PBE predicts that a Hf_Zr center in ZrMoS3Te (P3m1, #156) (1 in 4) (remark: doubtful) has a density of states within about 0.4 eV of the Fermi energy of 0.454 states/eV per atom.

r2SCAN predicts that a Te_P center in antifluorite diiridium phosphide (1 in 8) has a density of states within about 0.4 eV of the Fermi energy of 0.273 states/eV per atom.

PBEsol gives Sr3Zn4Sb4 (Immm) a density of states within about 0.4 eV of the Fermi energy of 0.358 states/eV per atom.

r2SCAN+D3(BJ) gives Hf3ZrC2Si2 (Pm, #6) a density of states within about 0.4 eV of the Fermi energy of 0.256 states/eV per atom.

SCAN predicts that rhombohedral trinickel disulfide (under -3% of biaxial strain in the (0001) plane) has a density of states within about 0.4 eV of the Fermi energy of 0.439 states/eV per atom.

PBEsol predicts that HfPdNi2Ge2 (P4mm, #99) has a density of states within about 0.4 eV of the Fermi energy of 0.855 states/eV per atom.

AM05 gives a neutral Hf vacancy in C14 HfAl2 (P63/mmc) (36-atom cell) (remark: doubtful: the average over energy may be far from the value at the Fermi level itself, and can even change the other way) a density of states within about 0.4 eV of the Fermi energy of 0.360 states/eV per atom.

PBE predicts that a H_i^× center in WGeSi (I4mm, #107) (27-atom cell) has a density of states within about 0.4 eV of the Fermi energy of 0.194 states/eV per atom.

PBEsol gives a Ni_S^× center in Ni2TlS2 (I4/mmm, #139) (25-atom cell) a density of states within about 0.4 eV of the Fermi energy of 0.895 states/eV per atom.

PBEsol predicts that Al2NAs (P-4m2, #115) has a density of states within about 0.4 eV of the Fermi energy of 0.207 states/eV per atom.

PBEsol predicts that a Ga_Al center in Nb2CuAl (Pmmm, #47) (under -0.5% of biaxial strain in the (001) plane ({100} on the underlying tetragonal axes), 12.5% Ga) has a density of states within about 0.4 eV of the Fermi energy of 0.649 states/eV per atom.

PBEsol predicts that pentatantalum trisilicide (Fmmm, #69) has a density of states within about 0.4 eV of the Fermi energy of 0.370 states/eV per atom.

PBEsol predicts that a Ti_Al center (6-fold site) in InGaAl2Sb4 (P222, #16) (1 in 8) has a density of states within about 0.4 eV of the Fermi energy of 0.451 states/eV per atom.

PBE gives B4N3As (Pmm2) a density of states within about 0.4 eV of the Fermi energy of 0.024 states/eV per atom.

PBE+D3(BJ) gives Al2B2P3N (Pm, #6) a density of states within about 0.4 eV of the Fermi energy of 0.086 states/eV per atom.

r2SCAN predicts that a Ta_Hf center in D023 hafnium trialuminide (10% Ta) has a density of states within about 0.4 eV of the Fermi energy of 0.267 states/eV per atom.

PBE predicts that NbMoAs2 (P-3m1) has a density of states within about 0.4 eV of the Fermi energy of 0.461 states/eV per atom.

PBEsol predicts that Mo3CP2 (R32) has a density of states within about 0.4 eV of the Fermi energy of 0.430 states/eV per atom.

rSCAN gives Br substituting for S in TaInS2 (P3m1) (1 in 18) a density of states within about 0.4 eV of the Fermi energy of 0.342 states/eV per atom.

r2SCAN+rVV10 predicts that fcc silver has a density of states within about 0.4 eV of the Fermi energy of 0.265 states/eV per atom, a direction-averaged Drude plasma frequency of 9.461 eV and a (ρλ)_avg over directions of 8.346 10⁻¹⁶ Ω m². Measurements on it find a plasma energy of 9.2 eV (Drude plasma energy).

PBEsol predicts that a Vac_Mn^× center in LaMnSi (P4/nmm, #129) (24-atom cell) has a density of states within about 0.4 eV of the Fermi energy of 0.933 states/eV per atom, a spin polarisation in the vicinity of the Fermi level of -29.21 %, a total magnetic moment per cell of 11.92 μ_B and a largest single-site spin moment (m_max) of 2.246 μ_B.

PBEsol gives an O_N center in V3GeN (Cmcm, #63) (1 in 6) a density of states within about 0.4 eV of the Fermi energy of 0.790 states/eV per atom.

LDA gives a P_i^× center in molybdenum phosphide (P3m1, #156) (36-atom cell) a density of states within about 0.4 eV of the Fermi energy of 0.421 states/eV per atom.

revTPSS gives Hf4C2N (F222, #22) a density of states within about 0.4 eV of the Fermi energy of 0.389 states/eV per atom.

r2SCAN gives a Vac_La^× center in LaIrSi3 (I4mm, #107) (25-atom cell) a density of states within about 0.4 eV of the Fermi energy of 0.308 states/eV per atom.

PBE gives AuBe5-type ZrNi5 (F-43m, #216) (remark: doubtful) a density of states within about 0.4 eV of the Fermi energy of 1.154 states/eV per atom and a spin polarisation in the vicinity of the Fermi level of -17.78 %.

r2SCAN predicts that a Vac_N^× center (site 1 of 2) in Hf4CN3 (R-3m, #166) (32-atom cell) has a density of states within about 0.4 eV of the Fermi energy of 0.241 states/eV per atom.

r2SCAN gives Lu8Te (P-62m, #189) a density of states within about 0.4 eV of the Fermi energy of 0.891 states/eV per atom.

vdW-DF-cx predicts that Li4CaCdGe2 (R-3m, #166) has a density of states within about 0.4 eV of the Fermi energy of 0.264 states/eV per atom.

vdW-DF predicts that Pb substituting for Sn (next to 4 Au and 2 Cu) in AuCuSnBi (Pmm2) (12.5% Pb) has a density of states within about 0.4 eV of the Fermi energy of 0.412 states/eV per atom.

r2SCAN gives a P_As center in ThCr2Si2-type BaRh2As2 (1 in 10) a density of states within about 0.4 eV of the Fermi energy of 0.665 states/eV per atom.

PBEsol gives a Vac_O^× center (site 4 of 4) in Re3MoO12 (P4/mmm, #123) (32-atom cell) a density of states within about 0.4 eV of the Fermi energy of 0.269 states/eV per atom.